Simulation summary

compound & system & functional & remark & scatter (1σ) of the core-level O 1s binding-energy shift (over 23 sites) [eV] \\
\hline
low-density a-InGaZnO$_{4}$ (ρ = 4.75 g/cm³) & O atom (of those within 4 Å) whose 1s level changes most at an O vacancy holding one H (charge +1) & r2SCAN ΔSCF & not checked against measurements; a learned potential made the glass; some sites include a lasting rearrangement of the glass & 0.35 \\